SrMg$_{4}$Hf [No. 187] by LDA => volume 24.5 Å³/atom
Au$_{5}$Sn [No. 155] by PBE => density of states within about 0.2 eV of the Fermi level 0.264 states/eV per atom
SbBr$_{4}$ [No. 74], lattice parameters set to SbI$_{4}$ values by PBE+D3(BJ) => mean distance to the nearest neighbour 2.701 Å, mean distance from the Br site to its 2 nearest neighbours 3.036 Å
L12 FePd3 [Pm-3m] by r2SCAN => density of states at the Fermi level 0.487 states/eV per atom, mean Fermi velocity 4.137 10⁵ m/s, spin polarisation near the Fermi level -44.63 %, largest spin moment on one atom 3.568 μB [measured: ordered moment 2.73 μB (AuCu3 type, for Fe, literature value, atomic order possibly incomplete)]